formula & space group & system & lab value & functional & remark & calculated energy gap [eV] \\
\hline
cristobalite-type aluminum phosphate & I-4 & -1% equibiaxial strain in (001) & unstrained AlPO4 (phase not stated): optical gap = 8.1 eV & HSE06 & - & 7.58 \\
ZnAl₄Sb₄S & R3m & - & - & HISS & - & 1.38 \\
InAl₄P₂N₃ & R3m & - & - & HISS & - & 0.49 \\
Rb₂MnCl₅Br & I4mm & - & - & GW (G₀W₀@HSE06) & - & 3.15 \\
famatinite Cu3SbS4 & I-42m & +2.4% biaxial strain in the (100) plane & unstrained Cu3SbS4 (famatinite, I-42m): band gap = 0.74 eV (298 K) & HSE06 & doubtful & 0.72 \\
Zr3Al & P63/mmc & - & Zr3Al (Pm-3m): band gap = 0 eV (a metal, no gap) & LDA & - & 0.00 \\
Rb2TeS2 & Cmc21 & +3% biaxial strain in the (001) plane, other dimensions held & - & HSE06 & - & 1.96 \\
YHfPt₄Ga₂ & P-6m2 & - & - & HSE06 & - & 0.00 \\